Simulation summary

ScAlGe [Cmcm, No. 63], (100) surface plane, slab thickness = 3.9 Å
functional: HSE06
remark: doubtful: it includes the strain energy of another functional's geometry
surface energy per unit area: 1.35 J/m²

LaVOSe₂ [C2/m, No. 12], (010) surface plane, slab thickness = 5.8 Å
functional: r²SCAN
surface energy per unit area: 0.95 J/m²

Mg₃RhAg₂, (101) slab, thickness ≈ 9 Å, indices referred to the ordered cell, Au substituted for the outermost Ag
functional: HSE06
theoretical bandgap: 0.00 eV

A15 W₃Si [Pm3̄n, No. 223], Al_Si, 1 out of 8
functional: r²SCAN+D3(BJ)
density of electronic states g(E) within roughly 0.4 eV on either side of the Fermi level: 0.406 states/eV per atom

CsCaSbBr₆ [P312, No. 149]
functional: SCAN+rVV10
CBM effective mass: 1.24 m0

ordered In₀.₇₅Ga₀.₂₅N [P4̄m2, No. 115], V_In (q = 0) (site 2 of 2), 32-atom supercell
functional: HSE06
theoretical largest gap near EF: 0.283 eV
theoretical highest occupied to lowest unoccupied eigenvalue gap: 0.000 eV
total magnetization of the cell: 3 μ_B
largest single-site spin moment (m_max): 0.511 μ_B

ordered Hg₀.₂₅Zn₀.₇₅O [Pmn2₁, No. 31], F_O (site 2 of 3), 1 out of 16
functional: HSE06
remark: doubtful: it includes the strain energy of another functional's geometry
substitution energy: -0.81 eV

GeBiSbTe₄ [Pm, No. 6], free-standing 2D crystal, 1 ML
functional: HSE06
remark: doubtful
conduction band minimum below the vacuum level: 4.82 eV

Ca3PtGa3Sn2 [P31m], neutral Sn-on-Ga antisite, 27-atom cell
functional: HSEsol
density of electronic states g(E) within roughly 0.4 eV on either side of the Fermi level: 0.223 states/eV per atom

MgZrPd₂ [P4/mmm, No. 123], (110) surface plane, slab thickness = 4.5 Å
functional: HSEsol
theoretical bandgap: 0.00 eV

ordered Hf₀.₂₅Zr₀.₅Ti₀.₂₅S₂ [C222, No. 21]
functional: rMS-RPBEl
ΔEf: -1.31 eV atom⁻¹

Ca₂Ag₄Zn₃Al [P4̄m2, No. 115], V_Zn (q = 0) (5-fold site), 30-atom supercell, elemental reference states
functional: r²SCAN+SOC
remark: doubtful: it includes the strain energy of another functional's geometry
formation energy: 0.81 eV

NbW₂MoS₈ [P1, No. 1], Cr_W (site 1 of 2), 1 out of 6
functional: PET-OMat-S (machine-learned potential)
remark: doubtful: it includes the strain energy of another functional's geometry
substitution energy: 0.72 eV

A-site-ordered perovskite YCr₄Cu₃O₁₂, W_Cr, 1 out of 8
functional: optPBE-vdW
remark: doubtful: it includes the strain energy of another functional's geometry
substitution energy: -1.13 eV

V₂Si₂O₇ [Fd3̄m, No. 227], F_O (next to 4 V), 1 out of 28
functional: r²SCAN
substitution energy: 1.18 eV

Co₂AgCu [R3m, No. 160], (112̄0) surface plane, slab thickness = 7.8 Å
functional: vdW-DF-cx
remark: doubtful: it includes the strain energy of another functional's geometry
surface energy per unit area: 1.86 J/m²

YLuO₃ [R3̄, No. 148], (0001) surface plane, slab thickness = 9.9 Å
functional: r²SCAN
VBM depth below vacuum: 3.58 eV

ordered In₀.₈Ga₀.₂As₀.₂Sb₀.₈ [R3m, No. 160], (112̄0) surface plane, slab thickness = 4.5 Å
functional: PBEsol
conduction band minimum below the vacuum level: 3.78 eV

BaSi4O9 [P-6c2], Br substituting for O (2-fold site), 1 in 18
functional: r²SCAN
theoretical largest gap near EF: 1.810 eV
theoretical highest occupied to lowest unoccupied eigenvalue gap: 1.546 eV

CoCu4Al2 [R-3m], Fe substituting for Cu (next to 12 Cu), 25% Fe
functional: PBEsol
density of electronic states g(E) within roughly 0.4 eV on either side of the Fermi level: 0.677 states/eV per atom
electron spin polarization in an energy window around EF: -29.30 %
total magnetization of the cell: 3.157 μ_B
largest single-site spin moment (m_max): 2.604 μ_B

PdNb2S6 [C2/m], sheet, 2 layers
functional: r²SCAN+D3(BJ)
cleavage energy Ecl: 0.46 J/m²

Mn₂Co₅RhAl₈ [I4/mmm, No. 139]
functional: PBEsol+DMFT
maximum PM-phase persistent d-shell moment: 1.990 μ_B
highest instantaneous on-site magnetic moment of the d electrons: 2.588 μ_B

NiAs-type CoSb, (112̄0) surface plane, slab thickness = 7.6 Å
functional: r²SCAN+rVV10
density of electronic states g(E) within roughly 0.4 eV on either side of the Fermi level: 1.132 states/eV per atom

MgScNO [P4/mmm]
functional: r²SCANh
theoretical largest gap near EF: 1.923 eV
theoretical highest occupied to lowest unoccupied eigenvalue gap: 1.923 eV

Ti₂InN [P6₃/mmc, No. 194], Co_Ti, 1 out of 16
functional: PET-OMat-S (machine-learned potential)
substitution energy: 2.44 eV

TaB₂ [P3̄m1, No. 164], Lu_Ta, 1 out of 18
functional: HSE06
density of electronic states g(E) within roughly 0.4 eV on either side of the Fermi level: 0.262 states/eV per atom

RuCu₄Al₅ [Cm, No. 8], Ru_Al (q = 0) (next to 5 Al, 5 Cu and 1 Ru), 30-atom supercell
functional: PBEsol
density of electronic states g(E) within roughly 0.4 eV on either side of the Fermi level: 0.404 states/eV per atom

cubic TaC, Al_Ta, 12.5% Al doping
functional: r²SCAN+SOC
density of electronic states g(E) within roughly 0.4 eV on either side of the Fermi level: 0.290 states/eV per atom

NaRhS2 [P-3m1], (11-20) surface, 10.8 Å film
functional: WC
VBM depth below vacuum: 4.61 eV

GeSiCSn [I212121], B substituting for C, 1 in 8
functional: HSE06
remark: doubtful
substitution energy: -0.19 eV

ordered Ta₀.₅Nb₀.₅N [P6̄2m, No. 189]
functional: PBEsol
ΔEf: -1.33 eV atom⁻¹

Cd5HgS4Te2 [P1], neutral Te vacancy (next to 3 Cd and 1 Hg), 24-atom cell, from the pure elements
functional: PET-OMAD-S (machine-learned potential)
formation energy: 1.42 eV